Simulation summary

RPBE//r²SCAN+rVV10 gives the reaction Br* + H* → HBr(g) (recombinative desorption) at two neighbouring rebonded atoms at a step's foot (Si-Br and Si-H) on (001)-oriented silicon with an otherwise bare 2×1 surface and rebonded SB step edges (4.73 nm² surface cell) (remark: r2SCAN+rVV10 missed its lab check on barriers; a structure isn't fully relaxed; no saddle was found; other bonds change too; the steps were kept buckled, though a level form with spins is lower in some methods) an activation barrier of 2.57 eV.

rev-vdW-DF2//r²SCAN+rVV10 predicts that the reaction [C4H12NSi]* + Mo(C6H6)2 → [C4H12NSi]Mo(C6H6)* + C6H6 at a full inhibitor layer of bis(dimethylamino)dimethylsilane (bound by SiMe2(NMe2)2 + H* → SiC4H12N* + C2H7N; 2.1 per nm²), less one molecule per cell, on a-SiO₂ with a surface OH coverage of 4.1 per nm² (1.45 nm² supercell) (remark: not checked against measurements; from a constrained structure, not a true saddle; one patch of a glass that a learned potential made; the reference layer relaxed to a lower form; the slab has a lower form) has an activation barrier (from the adsorbed state) of 2.64 eV.

HSE06-D3(BJ)//r²SCAN+rVV10 gives the reaction SiHCl(g) → SiHCl* (addition to dangling bonds; the Si atom bridges the two sites) at the two atoms of one dimer (bare Ge and bare Ge) on otherwise H-terminated Si(001)-(2×1) (2.36 nm² surface cell) (remark: r2SCAN+rVV10 missed its lab check on barriers; a barrierless path may exist) an activation barrier (from the adsorbed state) of 0.17 eV and a transition-state energy (relative to the separated reactants) of -1.91 eV.

rev-vdW-DF2//r²SCAN+rVV10 predicts that the etch step *Cu + *H → CuH(g) (the Cu is an adatom, and takes H from the terrace) on Cu(111) at a terrace loading of 1.1 H/nm² (0.88 nm² surface cell) (remark: not checked against measurements; a higher saddle may lie on the way) has an activation barrier of 0.24 eV and an overall barrier (largest rise from any state to a later one, desorption included) of 2.32 eV.